## clean Mo(110) vs. amorphous TiO2 with 4.1 OH/nm², initial uptake of dicarbonyl(methylcyclopentadienyl)(nitrosyl)molybdenum with no inhibitor, precursor at 10 Pa
transition-state theory on rev-vdW-DF2//r2SCAN+rVV10 (no better than guessing on published processes) results
remark: this method missed its lab check on sticking probabilities; first steps on ideal surfaces, not a film's selectivity; one patch of a glass that a learned potential made; this approach missed its lab check on selectivity; uptake on Mo(110) may be too high
base-10 logarithm of the uptake rate on Mo(110) relative to TiO2 at 150 °C: 8.7
base-10 logarithm of the uptake rate on Mo(110) relative to TiO2 at 250 °C: 7.7
base-10 logarithm of the uptake rate on Mo(110) relative to TiO2 at 350 °C: 7.2